First-principles data

- SrCuInSe3 (strontium copper indium selenide) [No. 11], (010) surface plane, 4.0 Å thick film: DFT-r2SCAN E_vac − E_CBM 3.4 eV
- CsSnSe3 [P-1], (100) surface, 5.9 Å film: DFT-r2SCAN surface energy γ 0.1 J/m2